First-principles data

[DFT-PBEsol] SnHgYb (space group No. 186), +1% biaxial strain in the (0001) plane: lowest zone-center optical phonon frequency (negative if imaginary) = 51.81 cm-1
[DFT-PBEsol] MgB2GeO6 (space group No. 148), +4.5% biaxial strain in the (11-20) plane, other dimensions held: E(ε) − E(0) = 35.49 meV/atom, mean in-plane stress (negative in compression) = 12.79 GPa
[DFT-r2SCAN] ZrPdAgSn (space group F-43m): E_f = -0.41 eV per atom
[PET-MAD-S 1.6 (machine-learned potential)] ScIrRh6 (space group Fm-3m): E_f = -0.39 eV per atom